First-principles data

- delafossite CoCuO₂: r2SCAN G-modulus 78 GPa, Young's modulus 207 GPa
- Ta₂Ti₂O₉ (C2/m): HSE06 theoretical band gap 4.3 eV
- CaCo3Ti4O12 (R3): r2SCAN+U min ω_opt(Γ) 81 cm^-1
- SnPdTi (P4̄m2): PBEsol heat of formation -0.6 eV/atom
- RuMgGdB₆ (Pbam): r2SCAN (remark: the magnetic order is undecided) maximum on-site magnetic moment 6.95 Bohr magnetons, saturation magnetisation μ_0M_s 0.91 T, energy by which FM order is favored over the best competing order 0.0 meV per magnetic atom
- YMg2 (I4/mmm): r2SCAN, from the Fermi surface average Drude plasma frequency 4.85 eV
- BiAsO2S (P21/c): r2SCAN+D4 mean atomic volume 19 A^3/atom
- GeSiTe (Cmcm): r2SCAN+D4 B_0 34 GPa